Calculated properties

1. amorphous In-Ga-Zn oxide (In:Ga:Zn = 1:4:1), 15 O atoms (those within 4 Å of the defect) at an O vacancy holding one H (charge +1; as H on metal; the missing O was bonded to 2 Ga; nearest metals Ga at 1.8 Å, Ga at 2.4 Å, Zn at 2.7 Å, Ga at 2.9 Å and Zn at 3.0 Å): r2SCAN (remark: not checked against measurements; a learned potential made the glass; without the cell's charged background, about 0.2 eV higher per unit of positive charge) average initial-state O 1s core-level binding energy shift relative to the same atoms in the defect-free structure 0.12 eV
2. a-InGaZnO4, 18 O atoms (those within 4 Å of the defect) at an O vacancy with one H 3.5 Å away (charge -1; as H on metal; the missing O was bonded to 3 In and 1 Zn; the metals nearest to the vacant site are Zn at 1.5 Å, Zn at 1.7 Å, Zn at 1.8 Å, Zn at 2.4 Å and Zn at 3.2 Å): r2SCAN (remark: not checked against measurements; a learned potential made the glass; metals trap two of the electrons, and in HSE06 such forms are almost never as stable as charge +1; includes a lasting rearrangement of the glass; without the cell's charged background, about 0.2 eV higher per unit of positive charge) average initial-state O 1s core-level binding energy shift relative to the same atoms in the defect-free structure -0.03 eV
3. a-In-Ga-O (cation ratio In:Ga = 1:5), 11 O atoms (those within 4 Å of the defect) at an O vacancy (charge +2; the missing O was bonded to 1 In and 2 Ga; nearest metals Ga at 2.1 Å, Ga at 2.4 Å, In at 2.5 Å, Ga at 3.6 Å and Ga at 3.6 Å): r2SCAN (remark: not checked against measurements; a learned potential made the glass; includes a lasting rearrangement of the glass; without the cell's charged background, about 0.2 eV higher per unit of positive charge) average initial-state O 1s core-level binding energy shift relative to the same atoms in the defect-free structure 0.17 eV
4. non-crystalline In–Ga–Zn oxide with [In]:[Ga]:[Zn] = 5:1:3, 12 non-hydroxyl O atoms (those within 4 Å of the defect) at interstitial H (charge -1; as a hydroxyl; nearest metals In at 2.5 Å, In at 2.6 Å, In at 2.6 Å, Ga at 2.7 Å and Zn at 3.0 Å): r2SCAN (remark: not checked against measurements; a learned potential made the glass; it may ionize in a larger cell; metals trap two of the electrons, and in HSE06 such forms are almost never as stable as charge +1; without the cell's charged background, about 0.2 eV higher per unit of positive charge) average initial-state O 1s core-level binding energy shift relative to the same atoms in the defect-free structure 0.02 eV
5. a-In-Ga-O (cation ratio In:Ga = 1:2), 18 O atoms (those within 4 Å of the defect) at an O vacancy holding two H (charge 0; as two H on metals; the missing O was bonded to 3 Ga; nearest metals Ga at 1.9 Å, Ga at 2.3 Å, Ga at 2.7 Å, Ga at 3.0 Å and Ga at 3.3 Å): r2SCAN (remark: not checked against measurements; a learned potential made the glass; includes a lasting rearrangement of the glass) average initial-state O 1s core-level binding energy shift relative to the same atoms in the defect-free structure -0.13 eV
6. a-In-Ga-O (cation ratio In:Ga = 2:1), 12 O atoms (those within 4 Å of the defect) at interstitial H (charge -1; as H on metal; nearest metals Ga at 1.7 Å, In at 2.2 Å, In at 2.8 Å, Ga at 2.9 Å and Ga at 3.1 Å): r2SCAN (remark: not checked against measurements; a learned potential made the glass; the structure isn't a minimum in HSE06; usually not the lowest form at this charge; without the cell's charged background, about 0.2 eV higher per unit of positive charge) average initial-state O 1s core-level binding energy shift relative to the same atoms in the defect-free structure 0.06 eV
7. non-crystalline In–Ga–Zn oxide with [In]:[Ga]:[Zn] = 3:2:1, 13 O atoms (those within 4 Å of the defect) at an O vacancy holding one H (charge +1; as H on metal; the missing O was bonded to 1 In, 1 Ga and 1 Zn; nearest metals Ga at 1.7 Å, In at 2.0 Å, Zn at 3.2 Å, Ga at 3.2 Å and In at 3.7 Å): r2SCAN (remark: not checked against measurements; a learned potential made the glass; includes a lasting rearrangement of the glass; without the cell's charged background, about 0.2 eV higher per unit of positive charge) average initial-state O 1s core-level binding energy shift relative to the same atoms in the defect-free structure 0.07 eV
8. non-crystalline In–Ga–Zn oxide with [In]:[Ga]:[Zn] = 1:3:6, 12 O atoms (those within 4 Å of the defect) at an O vacancy (charge 0; the missing O was bonded to 1 Ga and 3 Zn; nearest metals Ga at 1.4 Å, Zn at 1.7 Å, Zn at 1.8 Å, Zn at 2.5 Å and Zn at 3.5 Å): r2SCAN (remark: not checked against measurements; a learned potential made the glass) average initial-state O 1s core-level binding energy shift relative to the same atoms in the defect-free structure -0.04 eV
9. amorphous Ga-Zn oxide (Ga:Zn = 2:1), 8 non-hydroxyl O atoms (those within 4 Å of the defect) at interstitial H (charge -1; as a hydroxyl; nearest metals Zn at 2.2 Å, Zn at 2.5 Å, Ga at 2.5 Å, Ga at 2.7 Å and Ga at 2.7 Å): r2SCAN (remark: not checked against measurements; a learned potential made the glass; the structure isn't a minimum in HSE06; metals trap two of the electrons; includes a lasting rearrangement of the glass; without the cell's charged background, about 0.2 eV higher per unit of positive charge) average initial-state O 1s core-level binding energy shift relative to the same atoms in the defect-free structure -0.16 eV
10. a-In2O3, 11 O atoms (those within 4 Å of the defect) at an O vacancy (charge +2; the missing O was bonded to 4 In; nearest metals In at 2.3 Å, In at 2.5 Å, In at 2.5 Å, In at 2.7 Å and In at 3.7 Å): r2SCAN (remark: not checked against measurements; a learned potential made the glass; without the cell's charged background, about 0.2 eV higher per unit of positive charge) average initial-state O 1s core-level binding energy shift relative to the same atoms in the defect-free structure 0.17 eV
11. a-Ga-Zn-O (cation ratio Ga:Zn = 1:5), 11 O atoms (those within 4 Å of the defect) at an O vacancy (charge 0; the missing O was bonded to 4 Zn; nearest metals Zn at 1.3 Å, Zn at 1.7 Å, Zn at 1.8 Å, Zn at 2.9 Å and Zn at 3.5 Å): r2SCAN (remark: not checked against measurements; a learned potential made the glass) average initial-state O 1s core-level binding energy shift relative to the same atoms in the defect-free structure -0.08 eV
12. non-crystalline In–Ga–Zn oxide with [In]:[Ga]:[Zn] = 2:1:3, 11 O atoms (those within 4 Å of the defect) at an O vacancy holding one H (charge -1; as H on metal; the missing O was bonded to 3 In and 1 Zn; nearest metals In at 2.0 Å, In at 2.1 Å, Zn at 2.4 Å, Zn at 3.2 Å and Zn at 3.2 Å): r2SCAN (remark: not checked against measurements; a learned potential made the glass; it may ionize in a larger cell; metals trap two of the electrons, and in HSE06 such forms are almost never as stable as charge +1; includes a lasting rearrangement of the glass; without the cell's charged background, about 0.2 eV higher per unit of positive charge) average initial-state O 1s core-level binding energy shift relative to the same atoms in the defect-free structure -0.10 eV
13. a-In-Ga-O (cation ratio In:Ga = 1:1), 12 O atoms (those within 4 Å of the defect) at an O vacancy (charge +2; the missing O was bonded to 3 In and 1 Ga; nearest metals In at 2.1 Å, Ga at 2.2 Å, In at 2.3 Å, In at 2.6 Å and Ga at 3.4 Å): r2SCAN (remark: not checked against measurements; a learned potential made the glass; without the cell's charged background, about 0.2 eV higher per unit of positive charge) average initial-state O 1s core-level binding energy shift relative to the same atoms in the defect-free structure 0.36 eV
14. amorphous In-Ga-Zn oxide (In:Ga:Zn = 1:3:2), 12 O atoms (those within 4 Å of the defect) at an O vacancy holding one H (charge +1; as H on metal; the missing O was bonded to 2 In, 1 Ga and 1 Zn; nearest metals In at 2.0 Å, Zn at 2.1 Å, In at 2.4 Å, Ga at 3.0 Å and Ga at 3.3 Å): r2SCAN (remark: not checked against measurements; a learned potential made the glass; without the cell's charged background, about 0.2 eV higher per unit of positive charge) average initial-state O 1s core-level binding energy shift relative to the same atoms in the defect-free structure 0.24 eV
15. non-crystalline In–Ga–Zn oxide with [In]:[Ga]:[Zn] = 3:1:1, 11 non-hydroxyl O atoms (those within 4 Å of the defect) at interstitial H (charge +1; as a hydroxyl; nearest metals Zn at 2.3 Å, Zn at 2.5 Å, In at 2.6 Å, In at 2.8 Å and In at 2.8 Å): r2SCAN (remark: not checked against measurements; a learned potential made the glass; includes a lasting rearrangement of the glass; without the cell's charged background, about 0.2 eV higher per unit of positive charge) average initial-state O 1s core-level binding energy shift relative to the same atoms in the defect-free structure -0.02 eV
16. a-Ga-Zn-O (cation ratio Ga:Zn = 1:1), 12 O atoms (those within 4 Å of the defect) at an O vacancy (charge 0; the missing O was bonded to 2 Ga and 1 Zn; nearest metals Ga at 1.6 Å, Zn at 1.7 Å, Ga at 2.8 Å, Zn at 3.0 Å and Ga at 3.2 Å): r2SCAN (remark: not checked against measurements; a learned potential made the glass) average initial-state O 1s core-level binding energy shift relative to the same atoms in the defect-free structure -0.13 eV